- YbZn2As2 in P-3m1, (11-20) surface, 8.3 Å film: r2SCAN conduction band minimum below the vacuum level 3.1 eV
- beta-MgMoO4 in C2/m, Pt substituting for Mg (site 1 of 2), 1 in 8: HSE06 lattice constant a 10.30 Å, cell parameter along the b axis 9.404 Å, c-axis length 7.057 Å, average nearest-neighbor distance at the 6-coordinate dopant site 2.204 Å, volume change per atom 1.597 %
- dihafnium silicide (Hf<sub>2</sub>Si) in I4/mcm, tetragonal, Sc on the Hf site, 1 in every 16 substituted: MS1 (remark: doubtful: it includes the strain energy of another functional's geometry) substitution energy 0.4 eV
- Sc<sub>4</sub>PtIn<sub>3</sub> in P4/mmm, tetragonal, neutral In antisite on the Pt site, 32-atom simulation cell, with respect to the elemental phases: HSE06 (remark: doubtful: it includes the strain energy of another functional's geometry) energy of formation 2.3 eV